CH₂CHCHCCH₂* on NiSi(010) (Ni/Si termination, cell with b < a < c) / rev-vdW-DF2 / shortest bond from adsorbate C to surface Si: 1.90 Å / shortest bond from adsorbate C to surface Ni: 2.24 Å / longest C-C bond length within the adsorbate: 1.50 Å